## ZnSnSb2 in #115
PBEsol results
DOS near EF (about ±0.2 eV): 0.301 states/eV per atom
Fermi velocity averaged over the Fermi surface: 6.152 10⁵ m/s

## ZrO2(010) slab in #62, 6.8 Å thick
PBE results
E_vac − E_CBM: 2.18 eV
experiment: ZrO2 (phase not stated): electron affinity = 2.07 eV

## Mn2CoIrSi2 in Pmc21
revPBE results
remark: doubtful: it includes the strain energy of another functional's geometry
E_f: -0.38 eV/atom

## NiCuAl2(110) slab in #123, 6.2 Å thick
PBE results
DOS near EF (about ±0.2 eV): 0.425 states/eV per atom